H2O on clean RuAl(110), 1.00 intact molecules per nm² | r2SCAN+rVV10 | length of the shortest adsorbate-to-surface O-Ru bond 2.30 Å | largest adsorption-induced change in O-H bond length 0.005 Å
O adatom on the Ru(0001) surface with an initial O areal density of 7.9 nm⁻², slab cell with a surface area of 1.02 nm² | rev-vdW-DF2 | d(O_ads–Ru_surf), shortest 1.97 Å
MeCHO adsorbed on bare RuO2(110), coverage 0.85 per nm², intact | rev-vdW-DF2 | length of the shortest adsorbate-to-surface O-Ru bond 1.96 Å